Calculated properties

Within r²SCAN+rVV10, a gain peak (mostly the scissor of BH2 bonded to Si) in the infrared difference spectrum (after less before, reacting groups only, field normal to the surface, 20 cm-1 line width) of the step BH3(g) → BH2* + H* (at the two atoms of one dimer (bare Si and bare Si)) on clean Si(001)-2×1 (2.4 nm² cell) (remark: not checked against measurements; the product may have lower forms) is found to have an increase in infrared intensity per cell (equivalent single line of the same height) of 13 km/mol.

Within r²SCAN+rVV10, a gain peak (mostly the C-H stretch of CH3 bonded to N) in the infrared difference spectrum (after less before, reacting groups only, field normal to the surface, 20 cm-1 line width) of the step La-O-H* + Hf(NMe2)4 → La-O-Hf(NMe2)3* + HNMe2 (earlier: LaCp3 binds at O-H and loses Cp as CpH, then H2O replaces the grafted group's Cp with OH, releasing CpH (twice)) on low-cristobalite SiO2(101) (single-silanol coverage: 4.9 nm⁻²) (slab model with a cell area of 1.6 nm²) (remark: not checked against measurements; other bonds also changed, which the equation doesn't show; the product may have lower forms) is found to have an increase in infrared intensity per cell (equivalent single line of the same height) of 89 km/mol.